DFT results

With r2SCAN, we obtain for Y4GeO8 (Pnma) a K of 127 GPa.
Calculations on BiCdO₂At (No. 11) with HSE06 yield a computed minimum vertical gap between the valence and conduction bands of 2.66 eV, a computed electronic band gap Eg with SOC included of 1.56 eV and a computed direct gap Eg,dir with spin-orbit coupling included of 1.84 eV.